DFT results

With r²SCAN, we obtain for monoclinic O₅Sr₃ in C2/m, monoclinic (remark: without LO-TO splitting) a highest-frequency Γ mode without LO–TO splitting of 958 cm^-1.
Calculations on orthorhombic Be₃Mo₂ in Fdd2, orthorhombic with a learned potential, on a structure that the potential relaxed and DFT didn't yield a mean atomic volume of the structure optimised with a machine-learned potential and not with DFT of 10.73 Å^3/atom, an E_f (MLIP energy and geometry, not DFT-relaxed) of -0.185 eV/atom and a MLIP energy above competing phases (MLIP-relaxed structure, no DFT relaxation) of 80 meV/atom.
With r2SCAN+rVV10, we obtain for orthorhombic BPd₂ in Pnnm, orthorhombic a formation energy per atom of -0.27 eV/atom.
Calculations on Li2SrGeS4 in I-42m (temperature: 300) with Boltzmann equation in PET-MAD, on a structure that the potential relaxed and DFT didn't yield a MLIP-BTE ⟨κ_lat⟩ at 300 K of 3.04 W/m-K, a highest principal lattice thermal conductivity at 300 K from the Peierls–Boltzmann equation with a machine-learned force field of 3.29 W/m-K, a min. principal κL (300 K, BTE, MLIP) of 2.53 W/m-K, a ratio of κL along the most conductive direction to that along the least conductive at 300 K (Boltzmann transport, ML interatomic potential) of 1.30, an average isotopically pure lattice thermal conductivity at 300 K (BTE, machine-learning potential) of 3.08 W/m-K and a phonon ⟨Γ/ω⟩ at 300 K (MLIP, BTE) of 2.3 %.